Computed values

formula, symmetry, system, theory, result, expt.
W, -, "(110) surface, 6.7 Å film", DFT (PBEsol), mean distance to the nearest neighbour 2.676 Å; distance between the film's outermost nuclei 4.326 Å; shortest distance between two atoms 2.676 Å, -
B1 HfN, -, "(001) surface, 9.1 Å film", r2SCAN meta-GGA, work function 2.28 eV, HfN (Fm-3m): work function = 3.7 eV
intermetallic Ni5Al3, "Cmmm, no. 65", "nickel-site copper (Cu(Ni)) (next to 6 Al and 7 Ni), under -2% of biaxial strain in the (001) plane ({110} on the underlying tetragonal axes), 5% Cu", revTPSS, density of states within about 0.4 eV of the Fermi level 0.466 states/eV per atom, -
SnGe2Se3, P3m1, "(11-20) surface, 4.0 Å film", DFT (PBE), electron affinity 3.78 eV, -